{"formula": "BiCdO2Cl", "sg": "P21/m", "xc": "r2SCAN+D4", "net moment [μB/atom]": 0.00}
{"formula": "NdZnGa3", "sg": "I4mm", "xc": "r2SCAN meta-GGA", "energy of formation [eV/atom]": -0.54}
{"formula": "ordered LiTa0.75Nb0.25O3", "sg": "R3", "case": "(10-17) surface", "xc": "r2SCAN meta-GGA", "surface energy [J/m2]": 1.32}
{"formula": "ScInO3", "sg": "R-3", "xc": "r2SCAN meta-GGA", "bulk modulus [GPa]": 183}